compound; symmetry; system; method; distance from Te to its nearest atom (in the bulk, charge +1) [Å]; Löwdin charge of Te (in the bulk, charge +1) [e]
GaAs; F-43m; Te on As's site at the As core of the perfect 60° dislocation, Burgers vector 1/2⟨110⟩, line along ⟨110⟩, glide plane (111), core structure: glide set, with a 5/7 ring and a single period, one defect per 16.0 Å of line; r2SCAN; 2.68; 0.30